ThTlTe2Cl (space group P-1), Se substituting for Cl, 1 in 6
functional: DFT-r2SCAN
remark: doubtful: the moment doesn't fit the electron count, so bands are partly filled on this k-mesh
total spin magnetic moment of the cell: 0.679 Bohr magnetons
maximum local spin moment: 0.220 Bohr magnetons